| formula | space group | theory | absorption cross section per unit volume of a small sphere in water from 400 to 700 nm [μm²/μm³] | absorption cross section per unit volume of a small sphere in water from 700 to 1350 nm [μm²/μm³] |
|---|---|---|---|---|
| Ho3Tl5 | Cmcm | DFT (r2SCAN) | 15 | 4.1 |
| Ca2ScHfP4 | P2/m | DFT (r2SCAN) | 20 | 8.5 |
| AgAu5Zn3 | P6_3/mcm | DFT (r2SCAN) | 25 | 1.9 |
| rock-salt InAs | Fm-3m | DFT (r2SCAN) | 6.3 | 9.1 |
| Sr3Fe2TiO9 | P4/mmm | r²SCAN+U | 12 | 12 |
| Mg3In4Ga | C2/m | DFT (r2SCAN) | 5.5 | 2.3 |
| Ca2Zn5Si | Cmcm | DFT (r2SCAN) | 19 | 5.5 |
| Ba3Al2Ge4 | C2/m | DFT (r2SCAN) | 9.6 | 2.8 |
| fluorite-type yttrium dihydride | - | DFT (r2SCAN) | 11 | 30 |
| Fe2AlSi | Pm-3m | DFT (r2SCAN) | 14 | 9.5 |
| Pd3S2 | R32 | DFT (r2SCAN) | 25 | 4.8 |
| BaSrPd | C2/m | r²SCAN+rVV10 | 34 | 9.4 |